Simulation summary

delta3-MoN ((0001) plane strained biaxially by +1.2%) was studied in GGA-PBE, where its lattice parameter a equals 5.822 Å, its c lattice constant equals 5.621 Å, its density ρ equals 8.851 g cm⁻³, its average nearest-neighbour interatomic distance equals 2.154 Å, its minimum first-shell distance around Mo equals 2.140 Å and its distance from Mo to its farthest first-shell neighbor equals 2.236 Å. In experiments on unstrained MoN (hexagonal), the density is 9.2 g/cm³ (298 K). In experiments on unstrained MoN (hexagonal, N superlattice, P63mc), a = 5.725, c = 5.608 Å.
Within GGA-PBEsol, LiY3S3TeSe (space group P-6) is found to have a lattice parameter a of 9.307 Å, a c lattice constant of 4.260 Å, a density ρ of 2.995 g cm⁻³ and an average nearest-neighbour interatomic distance of 2.508 Å.